Computed values

beta-Ga2O3 (C2/m, no. 12), N atom occupying an O lattice site neighboring a Zn atom occupying a Ga lattice site (NO–ZnGa), in its lowest form at each charge; DFT-HSE06 (remark: the pair may not be bound; the supercell may bias an open shell's anisotropy; not checked against measurements); hydrostatic strain-induced shift in formation energy for charge state q = -1 at ΔV/V = -1.5%, with EF at the valence band maximum: 103 meV; hydrostatic strain-induced shift in formation energy for charge state q = -1 at ΔV/V = +1.5%, with EF at the valence band maximum: -104 meV; strain-induced shift in formation energy under -2% in-plane biaxial strain on (001), q = -1, EF = E_VBM: 243 meV; strain-induced shift in formation energy under +2% in-plane biaxial strain on (001), q = -1, EF = E_VBM: -382 meV; change in defect formation energy at -1% strain under uniaxial stress along [100], charge state -1, Fermi level at the VBM: 28 meV; change in defect formation energy at +1% strain under uniaxial stress along [100], charge state -1, Fermi level at the VBM: -31 meV
4H-SiC, S atom occupying a C lattice site neighboring a C monovacancy (SC–VC), in its lowest form at each charge; DFT-HSE06 (remark: not checked against measurements); hydrostatic strain-induced shift in formation energy for charge state q = +2 at ΔV/V = -1.5%, with EF at the valence band maximum: 163 meV; hydrostatic strain-induced shift in formation energy for charge state q = +2 at ΔV/V = +1.5%, with EF at the valence band maximum: -169 meV; strain-induced shift in formation energy under -2% in-plane biaxial strain on (001), q = +2, EF = E_VBM: 211 meV; strain-induced shift in formation energy under +2% in-plane biaxial strain on (001), q = +2, EF = E_VBM: -145 meV; formation enthalpy change of the defect in charge state +2 with uniaxial loading along [100] to -1% strain, preferred orientation, Fermi energy at the valence-band edge: 105 meV; formation enthalpy change of the defect in charge state +2 with uniaxial loading along [100] to +1% strain, preferred orientation, Fermi energy at the valence-band edge: -13 meV
monoclinic HfO2 (P21/c), N on O's site next to Y on Hf's site, in its lowest form at each charge; DFT-HSE06 (remark: not checked against measurements); hydrostatic strain-induced shift in formation energy for charge state q = +4 at ΔV/V = -1.5%, with EF at the valence band maximum: 320 meV; hydrostatic strain-induced shift in formation energy for charge state q = +4 at ΔV/V = +1.5%, with EF at the valence band maximum: -366 meV; strain-induced shift in formation energy under -2% in-plane biaxial strain on (001), q = +4, EF = E_VBM: 139 meV; strain-induced shift in formation energy under +2% in-plane biaxial strain on (001), q = +4, EF = E_VBM: -497 meV; change in defect formation energy at -1% strain under uniaxial stress along [100], charge state +4, Fermi level at the VBM: 40 meV; change in defect formation energy at +1% strain under uniaxial stress along [100], charge state +4, Fermi level at the VBM: -57 meV
diamond cubic Si, substitutional Bi impurity neighboring a substitutional S impurity (BiSi–SSi), in its lowest form at each charge; DFT-HSE06; change in defect formation energy at -1.5% volumetric strain under hydrostatic deformation, charge state 0: 108 meV; change in defect formation energy at +1.5% volumetric strain under hydrostatic deformation, charge state 0: -110 meV; change in defect formation energy at -2% biaxial strain in the (001) plane, most favorable orientation, charge state 0: 63 meV; change in defect formation energy at -1% strain under uniaxial stress along [110] for charge state 0, most favorable orientation: -9 meV; change in defect formation energy at +1% strain under uniaxial stress along [110] for charge state 0, most favorable orientation: -81 meV